Calculated properties

Q: What does r²SCAN with HSE06 band edges give for a vacant Zn site in tetragonal Mg2 N2 Zn1 in I4/mmm (remark: further charges may be stable)?
A: The (3+/4+) defect level above the top of the valence band is 0.10 eV, the (3+/4+) defect level below the bottom of the conduction band is 1.23 eV, the (2+/3+) defect level above the top of the valence band is 0.50 eV, the (2+/3+) defect level below the bottom of the conduction band is 0.83 eV, the (+/2+) defect level above the top of the valence band is 1.18 eV and the (+/2+) defect level below the bottom of the conduction band is 0.15 eV.

Q: What does r²SCAN+rVV10 with HSE06 band edges give for Se on S's site in Cd3Se2S in Cc (in the growth that favours it most)?
A: The E_f(q = 0, EF = E_VBM) is -0.02 eV.

Task: estimate the hybrid DFT (HSE06) result for the (10-1) surface of monoclinic H1 K1 Mn1 O10 P3 in C2/c (O (out of PO) termination above P (out of PO) and 2 O, from the bulk band edges).
Answer: E_vac − E_CBM 6.08 eV

Task: estimate the DFT (r2SCAN) result for the (010) surface of monoclinic C4 O3 Ti8 in C2/m (Ti4C2O termination above Ti4C2O2).
Answer: workfunction 3.29 eV

Task: estimate the DFT (r2SCAN) result for the (001) surface of monoclinic Li2Sn(OH)6 (lithium hexahydroxostannate) in P21/c (H termination above O).
Answer: surface energy per unit area 0.45 J/m2

Q: What does DFT (r2SCAN) give for the (001) surface of tetragonal C1 Fe1 Ga1 Y2 in P4/mmm (Y2C termination above FeGa)?
A: The workfunction is 2.93 eV.

Q: What does r²SCAN+rVV10 give for hexagonal In2 S5 Zn2 in P63mc?
A: The work function difference ΔΦ between the two faces of the monolayer is 3.65 eV, the monolayer thickness between outermost atomic centers is 12.60 Å, the strain ε of the layer when freed from the bulk is -0.4 %, the d_interlayer (bulk) is 15.16 Å and the min. interlayer contact length is 3.32 Å.

Q: What does r²SCAN with HSE06 band edges give for a native Ga interstitial in luzonite-type In0.25Ga0.75N (host decomposition products as atomic reservoirs) (remark: further charges may be stable)?
A: The defect formation energy at mid-gap is 3.46 eV.

Task: estimate the r²SCAN+rVV10 result for the (10-1) surface of monoclinic As5 La6 Te1 in C2/m (La termination above La4As5Te).
Answer: isotropic surface stress f (tensile positive) 1.1 N/m

Q: What does r²SCAN with HSE06 band edges give for Al at the Si position in bridgmanite (magnesium metasilicate) in Pnma (remark: further charges may be stable)?
A: The zero-phonon line (ZPL) for electron capture at q = 0 is 6.62 eV, the reorganization energy for electron capture by the q = 0 defect is 1.41 eV, the average vibrational quantum for electron capture by a centre of charge 0 is 80 meV, the lower bound on the HR factor for electron capture at charge 0 is 17.7, the configuration-coordinate crossing-point barrier for electron capture by the 0 charge state is 4.81 eV and the peak emission energy Eem for electron capture at charge 0 (if radiative) is 5.21 eV.

Q: What does hybrid DFT (HSE06) give for the (101) surface of C4H12N2O6V2 in P21/c (ending in half a plane of O2H2 over H (out of VCNH), H (out of COH3), COH2 (out of COH3), VCN (out of VCNH), half a plane of O2H2 and O2H2, from the bulk band edges)?
A: The IP is 7.92 eV.

Task: estimate the r²SCAN+rVV10 with HSE06 band edges result for Zr on Bi's site in α-Bi2O2(SeO3) in Aem2 (site 8d at 0.11 0.09 0.47, in the growth that favours it most) (remark: further charges may be stable).
Answer: E_f(q = +1, EF = E_VBM) -1.27 eV and E_f(q = -1, EF = E_VBM) 5.75 eV